Computed values

Formula & Case & Method & Result \\
\hline
gas-phase reaction CoCp(CO)2 + SiH(OSiH3)3 → CoH(CO)2 + Si(OSiH3)3(cyclo[CHCHCHCHCH]) & second reactant: a molecular model of a hydride; surface modeled: silica & ωB97X-D3(BJ) & bond length r(Co–C) (reactant 1, reacting bond) 2.06 Å; Mayer bond order (MBO) of the reactive Co–C bond in the first reactant 2.08; Hirshfeld charge of Co in the first reactant 0.00 e; Si–H bond length (reacting bond, second reactant) 1.47 Å; Mayer's bond order for the reacting silicon-hydrogen bond in the second-listed reactant 0.97; Hirshfeld charge q(Si) at the reaction centre of the second reactant 0.56 e \\
transition state of the gas-phase ligand metathesis of Co(CH$_2$CHCH$_2$)(CO)$_3$ with AlH(CH$_3$)$_2$ yielding CoH(CO)$_3$ and Al(CH$_2$CHCH$_2$)(CH$_3$)$_2$ & singlet pathway & ωB97X-V & breaking Co–C bond length 2.06 Å; Mayer bond order (MBO) of the Co–C bond being broken 0.99; breaking Al–H bond length 1.63 Å; Mayer bond order (MBO) of the Al–H bond being broken 0.81; incipient Co–H bond distance 2.39 Å; Mayer bond order of the forming Co-H bond 0.09 \\